With DFT (r2SCAN), we obtain for Ir2FeAl (P4/mmm) a shortest Ir–Al bond length of 2.59 Å and a shortest Ir–Fe bond length of 2.61 Å.
Calculations on HgGa2Te3Se (P1) with r²SCAN+rVV10 yield a shortest Ga–Se bond length of 2.43 Å, a shortest Ga–Te bond length of 2.62 Å and a shortest Hg–Se bond length of 2.72 Å.
With DFT (r2SCAN), we obtain for Ca2Rh5GeSi2 (P4/mbm) a shortest Rh–Si bond length of 2.38 Å, a shortest Rh–Ge bond length of 2.71 Å and a shortest Ca–Si bond length of 2.77 Å.
Calculations on BaPd4Bi12 (Im-3) with r²SCAN+rVV10 yield a shortest Pd–Bi bond length of 2.79 Å and a shortest Ba–Bi bond length of 3.74 Å.
Calculations on Pt2O3 (Cmmm) with DFT (r2SCAN) yield a shortest Pt–O bond length of 1.97 Å.
Calculations on Cu5MnF12 (C2/m) with r²SCAN+U yield a shortest Cu–F bond length of 1.89 Å and a shortest Mn–F bond length of 2.01 Å.
With r²SCAN+rVV10, we obtain for K2Sc2HfTe6 (C2/m) a shortest Hf–Te bond length of 2.89 Å, a shortest Sc–Te bond length of 2.93 Å and a shortest K–Te bond length of 3.45 Å.
Calculations on NpSe3 (P21/m) with r²SCAN+rVV10 yield a distance between nearest selenium atoms of 2.34 Å and a shortest Np–Se bond length of 2.89 Å.
With DFT (r2SCAN), we obtain for AgAu7Ga2 (I4/mmm) a shortest Au–Ga bond length of 2.62 Å, a shortest Ag–Au bond length of 2.92 Å and a distance between nearest gold atoms of 2.92 Å.
With DFT (r2SCAN), we obtain for GeV4Se4S4 (F-43m) a shortest Ge–S bond length of 2.38 Å and a shortest V–Se bond length of 2.45 Å.
With DFT (r2SCAN), we obtain for ZrPd8Bi2 (P-1) a distance between nearest palladium atoms of 2.77 Å, a shortest Zr–Pd bond length of 2.77 Å and a shortest Pd–Bi bond length of 2.80 Å.
With DFT (r2SCAN), we obtain for LiLa2TcO6 (P21/c) a shortest Tc–O bond length of 1.93 Å, a shortest Li–O bond length of 2.08 Å and a shortest La–O bond length of 2.40 Å.
With DFT (r2SCAN), we obtain for La2Pd2GeBi (P-6m2) a shortest Pd–Bi bond length of 2.62 Å, a shortest Pd–Ge bond length of 2.62 Å and a shortest La–Ge bond length of 3.27 Å.
Calculations on Hf7N8 (P-1) with DFT (r2SCAN) yield a shortest Hf–N bond length of 2.19 Å.
With r²SCAN+U, we obtain for SrNiF4 (I4/mcm) a shortest Ni–F bond length of 1.95 Å and a shortest Sr–F bond length of 2.48 Å.
Calculations on BaRhZn2 (R-3m) with DFT (r2SCAN) yield a shortest Rh–Zn bond length of 2.55 Å and a shortest Ba–Zn bond length of 3.30 Å.
Calculations on Ni8BAs2 (C2/m) with DFT (r2SCAN) yield a shortest Ni–B bond length of 2.00 Å and a shortest Ni–As bond length of 2.27 Å.
With DFT (r2SCAN), we obtain for RbLu(SeO3)2 (P63mc) a shortest Se–O bond length of 1.69 Å, a shortest Lu–O bond length of 2.18 Å and a shortest Rb–O bond length of 3.07 Å.
Calculations on Cs5U2F12 (C2/m) with r²SCAN+U yield a shortest U–F bond length of 2.29 Å and a shortest Cs–F bond length of 2.78 Å.
With DFT (r2SCAN), we obtain for La5Zn2Si (I4/mcm) a distance between nearest zinc atoms of 2.96 Å, a distance between nearest lanthanum atoms of 3.15 Å and a shortest La–Si bond length of 3.21 Å.
With r²SCAN+rVV10, we obtain for C30H24CoN4O8 (P-1) a shortest Co–O bond length of 2.09 Å.
Calculations on ZnAl2(SeO3)4 (Pc) with DFT (r2SCAN) yield a shortest Se–O bond length of 1.66 Å, a shortest Al–O bond length of 1.86 Å and a shortest Zn–O bond length of 1.99 Å.
With DFT (r2SCAN), we obtain for HfO2 (C2/m) a shortest Hf–O bond length of 2.04 Å.
With DFT (r2SCAN), we obtain for CaPd8Zn4 (I4/mmm) a shortest Pd–Zn bond length of 2.56 Å and a shortest Ca–Pd bond length of 3.01 Å.
With r²SCAN+rVV10, we obtain for Tl2Mn2InSe6 (C2/m) a shortest Mn–Se bond length of 2.55 Å, a shortest In–Se bond length of 2.75 Å and a shortest Tl–Se bond length of 3.14 Å.
With DFT (r2SCAN), we obtain for Cu2Ag5Au4 (P2/m) a distance between nearest copper atoms of 2.48 Å, a shortest Cu–Au bond length of 2.62 Å, a shortest Cu–Ag bond length of 2.74 Å and a shortest Ag–Au bond length of 2.83 Å.
With DFT (r2SCAN), we obtain for YHfPt4Ga2 (P-6m2) a shortest Pt–Ga bond length of 2.57 Å, a shortest Hf–Pt bond length of 2.84 Å and a shortest Y–Pt bond length of 2.94 Å.
Calculations on CaNi2Al (P63/mmc) with DFT (r2SCAN) yield a shortest Ni–Al bond length of 2.40 Å and a shortest Ca–Ni bond length of 2.80 Å.
With DFT (r2SCAN), we obtain for BaCa4Rh2 (Ima2) a shortest Ca–Rh bond length of 2.76 Å and a shortest Ba–Rh bond length of 3.06 Å.
Calculations on C4H3FN2O2 (P21/c) with r²SCAN+rVV10 yield a shortest H–N bond length of 1.03 Å, a shortest C–H bond length of 1.08 Å, a shortest C–O bond length of 1.23 Å and a shortest C–F bond length of 1.34 Å.
Calculations on LaFe2Al3 (Cmcm) with DFT (r2SCAN) yield a shortest Fe–Al bond length of 2.49 Å and a shortest La–Al bond length of 3.22 Å.
Calculations on CoRh2 (P-3m1) with DFT (r2SCAN) yield a distance between nearest cobalt atoms of 2.47 Å, a shortest Co–Rh bond length of 2.58 Å and a distance between nearest rhodium atoms of 2.65 Å.